Computed values

r²SCAN run on Ni1 Pt1 [#63] finished: ω_p = 5.87 eV, RMS Fermi velocity = 4.21 ×10⁵ m/s, bulk resistivity × electron mean free path = 8.10 ×10⁻¹⁶ Ω m², lowest free-carrier plasma energy = 5.00 eV, max. plasma freq. = 6.72 eV, product of bulk resistivity and mean free path (ρ_0λ) along the optimal axis = 6.27 ×10⁻¹⁶ Ω m²
r²SCAN run on Ag1 Pt1 Zn2 [#47] finished: ω_p = 7.68 eV, RMS Fermi velocity = 11.1 ×10⁵ m/s, bulk resistivity × electron mean free path = 9.53 ×10⁻¹⁶ Ω m², lowest free-carrier plasma energy = 6.85 eV, max. plasma freq. = 8.42 eV, product of bulk resistivity and mean free path (ρ_0λ) along the optimal axis = 8.36 ×10⁻¹⁶ Ω m²
r²SCAN run on Hf4 N2 Ni1 [#63] finished: ω_p = 3.32 eV, RMS Fermi velocity = 3.55 ×10⁵ m/s, bulk resistivity × electron mean free path = 16.6 ×10⁻¹⁶ Ω m², lowest free-carrier plasma energy = 2.28 eV, max. plasma freq. = 4.24 eV, product of bulk resistivity and mean free path (ρ_0λ) along the optimal axis = 10.5 ×10⁻¹⁶ Ω m²
r²SCAN run on Co9 Hf2 Y1 [#166] finished: ω_p = 2.75 eV, RMS Fermi velocity = 1.92 ×10⁵ m/s, bulk resistivity × electron mean free path = 16.8 ×10⁻¹⁶ Ω m², lowest free-carrier plasma energy = 2.70 eV, max. plasma freq. = 2.78 eV, product of bulk resistivity and mean free path (ρ_0λ) along the optimal axis = 16.5 ×10⁻¹⁶ Ω m²
r²SCAN run on Ti3Ni2Cu [Cmmm] finished: ω_p = 3.54 eV, RMS Fermi velocity = 2.52 ×10⁵ m/s, bulk resistivity × electron mean free path = 11.1 ×10⁻¹⁶ Ω m², lowest free-carrier plasma energy = 3.10 eV, max. plasma freq. = 3.87 eV, product of bulk resistivity and mean free path (ρ_0λ) along the optimal axis = 9.64 ×10⁻¹⁶ Ω m²
r²SCAN run on Al2 Ca1 Sc1 [#123] finished: ω_p = 4.22 eV, RMS Fermi velocity = 5.61 ×10⁵ m/s, bulk resistivity × electron mean free path = 16.2 ×10⁻¹⁶ Ω m², lowest free-carrier plasma energy = 3.97 eV, max. plasma freq. = 4.34 eV, product of bulk resistivity and mean free path (ρ_0λ) along the optimal axis = 15.7 ×10⁻¹⁶ Ω m²
r²SCAN run on Cu4 Pt1 Si1 [#12] finished: ω_p = 6.14 eV, RMS Fermi velocity = 7.18 ×10⁵ m/s, bulk resistivity × electron mean free path = 10.1 ×10⁻¹⁶ Ω m², lowest free-carrier plasma energy = 5.37 eV, max. plasma freq. = 7.21 eV, product of bulk resistivity and mean free path (ρ_0λ) along the optimal axis = 8.24 ×10⁻¹⁶ Ω m²
r²SCAN run on Pd2 Se2 Y7 [#44] finished: ω_p = 1.87 eV, RMS Fermi velocity = 2.38 ×10⁵ m/s, bulk resistivity × electron mean free path = 36.0 ×10⁻¹⁶ Ω m², lowest free-carrier plasma energy = 1.02 eV, max. plasma freq. = 2.77 eV, product of bulk resistivity and mean free path (ρ_0λ) along the optimal axis = 17.8 ×10⁻¹⁶ Ω m²